Calculated properties

DFT-PBEsol run on InGa4As2Sb3 (space group Cm), phosphorus incorporated on the antimony sublattice (next to 4 Ga), 1 out of 9 finished: ΔE_sub = -0.3 eV
r2SCAN+SOC run on Nb5Ge2Sb (space group Fmmm), As substituting for Sb, 1 in 4 finished: ΔE_sub = -0.8 eV